Computed values

When monoclinic ordered MgBr0.5I1.5 (Pm) is calculated with HSE06+D3, the unit cell dimension a is 6.979 Å, the b is 4.083 Å, the unit cell dimension c is 7.048 Å, the density is 4.210 g/cm³, the mean NN distance is 2.806 Å and the interaxial angle β in the conventional cell is 90.47 deg. We ran HSE on trigonal Sr3SSe2 (P-3m1) and found that its unit cell dimension a is 4.377 Å and its unit cell dimension c is 10.73 Å.